DFT results

With DFT-r2SCAN, we obtain for Li₂Sc₃Zr₅N₉ (P2/m) a density of 5.65 g/cm³, an energy above competing phases of 7 meV/atom, a cohesive energy of 6.44 eV/atom and a states at Fermi level of 0.21 per eV per atom.

Calculations on ScNi₄As₂ (P4₂/mnm) with DFT-r2SCAN yield a density of 7.74 g/cm³, an energy above competing phases of -19 meV/atom, a cohesive energy of 4.66 eV/atom and a states at Fermi level of 0.63 per eV per atom.